| Crystal | Space group | Case | Method | Remark | Voronoi spin population of the atom [electrons] |
|---|---|---|---|---|---|
| HfO2 | Pca21, No. 29 | Ti–vacancy complex (Ti_Hf–V_O), charge -2, spin 1, on the O site with 4 Hf at a mean 2.18 Å, about C1 symmetry, nucleus: Ti with 6 O at 2.19 to 2.36 Å, part of the defect and with the most spin | DD-PBE0 on HSE06 geometries | the electron may be partly the host's own | 1.619 |